DFT results

Calculations on a H(O) center in α-OSn (space group P4/nmm) with HSE yield a shortest H–Sn bond length, q = +1 of 2.22 Å and an off-centre displacement of the H atom at charge +1 of 0.08 Å.